First-principles data

With r²SCAN+rVV10, we obtain for SrTa2S6 in C2/m a b-axis electron effective mass of 0.47 m_0, a mn* at 5° to the bc-plane normal of 1.3 m_0 and an electron effective mass in a direction tilted 5 degrees from the c axis of 9.4 m_0.
With r²SCAN, we obtain for RhCuZnGa in Pmmm a single-crystal elastic constant C11 of 181 GPa, a single-crystal elastic constant C12 of 173 GPa, a single-crystal elastic constant C13 of 158 GPa, a single-crystal elastic constant C22 of 235 GPa, a single-crystal elastic constant C23 of 104 GPa and a single-crystal elastic constant C33 of 227 GPa.
With r²SCAN, we obtain for CoRu7 in P-6m2 a mean Co Bader volume of 10.3 Å³ and a mean Ru Bader volume of 13.6 Å³.
With r²SCAN, we obtain for Mg2Al3VS8 in R-3m a first-neighbor distance r(Mg–S) of 2.42 Å, a first-neighbor distance r(Al–S) of 2.43 Å and a first-neighbor distance r(V–S) of 2.46 Å.